r2SCAN predicts that the a-HfSiO₄–Ir₃Sr interface (remark: a learned potential made the glass) has a work function of the separated electrode of 2.39 eV and a W_sep (unrelaxed) of 1.76 J m⁻². r2SCAN predicts that the a-Al₂O₃–HfNi interface (remark: a learned potential made the glass) has a work function of the separated electrode of 3.63 eV and a W_sep (unrelaxed) of 2.93 J m⁻². r2SCAN predicts that the a-HfSiO₄–Ir₃Hf interface (remark: a learned potential made the glass) has a work function of the separated electrode of 3.86 eV and a W_sep (unrelaxed) of 2.11 J m⁻². r2SCAN predicts that the a-Al₂O₃–GaW interface (remark: a learned potential made the glass) has a work function of the separated electrode of 4.38 eV and a W_sep (unrelaxed) of 0.664 J m⁻². r2SCAN gives the a-ZrO₂–Sr₃Au interface (remark: a learned potential made the glass) a work function of the separated electrode of 2.60 eV. r2SCAN predicts that the a-Al₂O₃–Al interface (remark: a learned potential made the glass) has a work function of the separated electrode of 4.17 eV and a W_sep (unrelaxed) of 1.59 J m⁻². r2SCAN predicts that the a-HfSiO₄–MoNb interface (remark: a learned potential made the glass) has a work function of the separated electrode of 3.82 eV and a W_sep (unrelaxed) of 1.68 J m⁻². r2SCAN predicts that the a-HfO₂–TiZr interface (remark: a learned potential made the glass) has a work function of the separated electrode of 3.51 eV and a W_sep (unrelaxed) of 3.93 J m⁻². r2SCAN gives the a-ZrO₂–CdTi interface (remark: a learned potential made the glass) a work function of the separated electrode of 3.48 eV and a W_sep (unrelaxed) of 2.27 J m⁻². r2SCAN predicts that the a-HfSiO₄–AlMo interface (remark: a learned potential made the glass) has a work function of the separated electrode of 4.22 eV and a W_sep (unrelaxed) of 1.13 J m⁻². r2SCAN gives Ir3Sc on amorphous Al2O3 (remark: a learned potential made the glass) a work function of the separated electrode of 3.15 eV and a W_sep (unrelaxed) of 2.76 J m⁻². r2SCAN predicts that the a-HfO₂–BaCd interface (remark: a learned potential made the glass) has a work function of the separated electrode of 2.31 eV and a W_sep (unrelaxed) of 2.09 J m⁻².